Calculated properties

bare α-Al2O3(0001), N atom (bonded to 2 C and Ta, and to Al of the surface; one of 2 alike) of intact adsorbed Ta(NtBu)(NEt2)3, coverage 0.73 per nm² by r2SCAN ΔSCF on r2SCAN+rVV10 geometries (remark: not checked against measurements; partly dissociated, with a bond stretched by over 18%) → core-level N 1s binding-energy shift (relative to N bonded to 2 C and Ta in gaseous Ta(NtBu)(NEt2)3) 0.26 eV, initial-state part of the N 1s shift (relative to N bonded to 2 C and Ta in gaseous Ta(NtBu)(NEt2)3) 0.80 eV, final-state (screening) part of the N 1s shift (relative to N bonded to 2 C and Ta in gaseous Ta(NtBu)(NEt2)3) -0.54 eV
hydroxylated monoclinic ZrO2(-111), with 4.5 bridging OH per nm², N atom (bonded to 2 C and Si; accepting an H bond from O) of intact adsorbed SiH2(NEt2)2, coverage 0.75 per nm² by HSE06 ΔSCF on r2SCAN+rVV10 geometries (remark: not checked against measurements; a bond of the surface opens) → core-level N 1s binding-energy shift (relative to N bonded to 2 C and Si in gaseous SiH2(NEt2)2) -0.65 eV
bare TiN(100) surface, N atom (in C10H24N3W; bonded to 2 C and W, and to Ti of the surface) of the adsorbed product of the step W(NtBu)2(NMe2)2 → W(NtBu)2(NMe2)* + NMe2*, adsorption density 0.86 nm⁻² by RPBE ΔSCF on r2SCAN+rVV10 geometries (remark: not checked against measurements; the product may have lower forms) → core-level N 1s binding-energy shift (relative to N bonded to 2 C and W in gaseous W(NtBu)2(NMe2)2, after adding the adsorbate-free surface's work function) -1.41 eV
AlN, complex of a substitutional magnesium impurity at the aluminum site and a substitutional boron impurity at the aluminum site, charge -1, atom: N with 1 B at 1.59 Å, 2 Al at 1.89 to 1.90 Å and 1 Mg at 2.07 Å, 1.6 Å from the defect by PBEsol ΔSCF on r2SCAN geometries (remark: such values missed their lab check) → core-level N 1s binding-energy shift (relative to the perfect crystal) -0.74 eV
bare monoclinic HfO2(-111), N atom (in C4H12HfN2; bonded to 2 C and Hf, and to Hf of the surface) of the adsorbed product of the step Hf(NMe2)3* → Hf(NMe2)2* + NMe2* (earlier: Hf(NMe2)4 dissociates at its bond to NMe2), coverage 0.76 per nm² by PBEsol ΔSCF on r2SCAN+rVV10 geometries (remark: not checked against measurements; the product may have lower forms) → core-level N 1s binding-energy shift (relative to N bonded to 2 C and Hf in gaseous Hf(NMe2)4) 0.28 eV
hydroxylated hexagonal La2O3(0001), with 10.0 OH per nm², N atom (in C6H17N2OZr; bonded to 2 C and Zr; one of 2 alike) of the adsorbed product of the step O-Zr(NEtMe)3* + H2O → O-Zr(NEtMe)2(OH)* + HNEtMe (earlier: Zr(NEtMe)4 binds at O-H and loses NEtMe as HNEtMe), coverage 0.83 per nm² by HSE06 ΔSCF on r2SCAN+rVV10 geometries (remark: not checked against measurements; one of several forms of this termination; the surface is metastable, as it has a lower form; the product may have lower forms; a little less sure, as it converged slowly) → core-level N 1s binding-energy shift (relative to N bonded to 2 C and Zr in gaseous Zr(NEtMe)4) -1.54 eV
Si(100)-(2×1), with one F on each dimer atom, N atom (bonded to 2 C and Zr; one of 3 alike) of intact adsorbed Zr(NMe2)4, coverage 0.85 per nm² by r2SCAN ΔSCF on r2SCAN+rVV10 geometries (remark: not checked against measurements; at best metastable, as a reacted form is lower) → core-level N 1s binding-energy shift (relative to N bonded to 2 C and Zr in gaseous Zr(NMe2)4) 0.78 eV, initial-state part of the N 1s shift (relative to N bonded to 2 C and Zr in gaseous Zr(NMe2)4) 1.77 eV, final-state (screening) part of the N 1s shift (relative to N bonded to 2 C and Zr in gaseous Zr(NMe2)4) -0.99 eV
Si3N4 on (111) silicon, N atom (bonded to 2 H at 1.03 to 1.04 Å and 2 Si at 1.82 to 1.83 Å; bonded to the added H; 3.0 Å into the amorphous Si3N4 from the interface) at interstitial H (charge +1; 3.3 Å into the amorphous Si3N4 from the interface) in a stack by HSE06 ΔSCF (remark: atoms' shifts narrowly missed their lab check; one small model of the interface) → core-level N 1s binding-energy shift (relative to the mean line inside the amorphous Si3N4 without the defect) 3.02 eV
epitaxial Al0.25Ga0.75N constrained to the in-plane lattice of its GaN(0001) substrate, N atom (bonded to 3 Ga at 1.87 to 1.98 Å and 1 Al at 1.94 Å; 3.3 Å from the defect's centre; 4.2 Å into the Al0.25Ga0.75N from the interface at the N face (000-1) of GaN) at an N vacancy (charge +3; 4.1 Å into the Al0.25Ga0.75N from the interface at the N face (000-1) of GaN) in a stack by r2SCAN ΔSCF on HSE06 geometries (remark: atoms' shifts narrowly missed their lab check; one small model of the interface; the alloy is an ordered stand-in; includes this model's interface dipole) → core-level N 1s binding-energy shift (relative to the mean line inside the GaN without the defect) 1.24 eV
GaN, complex of a substitutional silicon impurity at the gallium site and a substitutional lithium impurity at the gallium site, charge -1, atom: N with 1 Si at 1.72 Å, 2 Ga at 1.93 Å and 1 Li at 2.13 Å, 1.7 Å from the defect by PBEsol ΔSCF on r2SCAN geometries (remark: such values missed their lab check) → core-level N 1s binding-energy shift (relative to the perfect crystal) -0.78 eV
am-SiO2 with a surface F concentration of 4.1 at./nm², N atom (bonded to 2 C and Hf; one of 3 alike) of intact adsorbed Hf(NEt2)4, adsorption density 0.69 nm⁻² by r2SCAN ΔSCF on r2SCAN+rVV10 geometries (remark: not checked against measurements; one small patch, and a learned potential made the glass; the surface is metastable, as it has a lower form) → core-level N 1s binding-energy shift (relative to N bonded to 2 C and Hf in gaseous Hf(NEt2)4) 0.65 eV, initial-state part of the N 1s shift (relative to N bonded to 2 C and Hf in gaseous Hf(NEt2)4) 1.22 eV, final-state (screening) part of the N 1s shift (relative to N bonded to 2 C and Hf in gaseous Hf(NEt2)4) -0.57 eV
β-Si3N4 in No. 176, complex of an oxygen interstitial and a substitutional hafnium impurity at the silicon site, charge 0, atom: N with 1 O at 1.49 Å, 2 Si at 1.76 Å and 1 Hf at 2.15 Å, 1.5 Å from the defect by PBEsol ΔSCF on r2SCAN geometries (remark: such values missed their lab check) → core-level N 1s binding-energy shift (relative to the same site in the perfect crystal) 1.93 eV, core-level N 1s binding-energy shift (relative to the mean over N's sites in the perfect crystal) 2.03 eV
bare (010) β-Ga2O3, N atom (bonded to 2 C and Hf, and to Ga of the surface; N-C 1.49 to 1.50 Å, N-Hf 2.20 Å, N-surface Ga 2.02 Å) of intact adsorbed HfCp(NMe2)3, adsorption density 0.73 nm⁻² by HSE06 ΔSCF on r2SCAN+rVV10 geometries (remark: not checked against measurements; the surface is metastable, as it has a lower form; partly dissociated, with a bond stretched by over 18%; a bond of the surface opens) → core-level N 1s binding-energy shift (relative to N bonded to 2 C and Hf in gaseous HfCp(NMe2)3, a mean over 3 such atoms) 2.01 eV
Si3N4/GaN structure with polar interfaces, N atom (bonded to 2 Si at 1.68 to 1.72 Å and 1 Ga at 1.91 Å; 2.7 Å from the defect's centre; 1.1 Å into the amorphous Si3N4 from the interface at the Ga face (0001) of GaN) at an N dangling bond (backed by two Si and one Ga) (charge -1; 1.2 Å into the amorphous Si3N4 from the interface at the Ga face (0001) of GaN) in a stack by HSE06 ΔSCF (remark: atoms' shifts narrowly missed their lab check; one small model of the interface) → core-level N 1s binding-energy shift (relative to the same atom without the defect) -0.76 eV
Si3N4/Al0.25Ga0.75N structure with polar interfaces, N atom (bonded to 2 H at 1.03 to 1.04 Å, 1 Si at 1.79 Å and 1 Ga at 1.99 Å; bonded to the added H; 1.2 Å into the amorphous Si3N4 from the interface at the metal face (0001) of Al0.25Ga0.75N) at interstitial H (charge +1; 1.8 Å into the amorphous Si3N4 from the interface at the metal face (0001) of Al0.25Ga0.75N) in a stack by PBEsol ΔSCF on HSE06 geometries (remark: atoms' shifts narrowly missed their lab check; one small model of the interface; includes a wider rearrangement of the stack; a bond of the stack has broken; not converged with the cell's size) → core-level N 1s binding-energy shift (relative to the same atom without the defect) 0.05 eV, initial-state part of the N 1s shift (relative to the same atom without the defect) -0.49 eV
surface-hydroxylated bixbyite-structured In2O3(111) bearing 3.4 bridge-bonded OH per nm², N atom (in C6H18N3Ti; bonded to 2 C and Ti) of the adsorbed product of the step O-H* + Ti(NMe2)4 → O-Ti(NMe2)3* + HNMe2, adsorption density 0.56 nm⁻² by HSE06 ΔSCF on r2SCAN+rVV10 geometries (remark: not checked against measurements; the product may have lower forms) → core-level N 1s binding-energy shift (relative to N bonded to 2 C and Ti in gaseous Ti(NMe2)4) -0.29 eV